alpha-quartz silica in P3221, No. 154, defect pair of a substitutional Hf impurity at the Si site and a substitutional As impurity at the Si site, charge 0, spin 1/2, about C1 symmetry, nucleus: As with 4 O at 1.72 to 1.86 Å, part of the defect and with the most spin by DD-PBE0 on HSE06 geometries (remark: this charge is never the stable one) => ⁷⁵As NQCC -115 MHz, N↑ − N↓ in the atom's Voronoi cell 0.448 electrons
gallium arsenide, defect pair of a missing Ga atom and a substitutional Se impurity at the As site, charge 0, spin 1, about Cs symmetry, nucleus: As with 4 Ga at 2.45 to 2.48 Å, 4.09 Å from the atom with the most spin, mean of 2 alike by hybrid DFT (HSE06) (remark: the ground state is unsure) => ⁷⁵As NQCC 16.4 MHz, asymmetry parameter of the electric-field-gradient (EFG) tensor 0.44, N↑ − N↓ in the atom's Voronoi cell 0.044 electrons, s-orbital spin population in the atom's PAW sphere 0.002 electrons, p-orbital spin population in the atom's PAW sphere 0.025 electrons